GaAs [F-43m, cubic], P_Ga at the Ga core of the 90° Shockley partial dislocation, Burgers vector 1/6⟨112⟩, line along ⟨110⟩, glide plane (111), core structure: glide set, with the double-period reconstruction, one defect per 16.0 Å of line by DFT-r2SCAN (remark: this method missed its lab check in Si) → defect–dislocation binding energy for q = 0, positive for attraction 1.61 eV
Si [Fd-3m, cubic], N substituting for Si at an undissociated screw dislocation, Burgers vector 1/2⟨110⟩, line along ⟨110⟩, core structure: glide set, reconstructed with a double period, one defect per 15.4 Å of line by HSE06 on r2SCAN geometries (remark: the same calculation in r2SCAN missed its lab check; the clean core has a lower form, which was corrected for) → defect–dislocation binding energy for q = 0, positive for attraction 1.59 eV, defect–dislocation binding energy for q = +1, positive for attraction 1.41 eV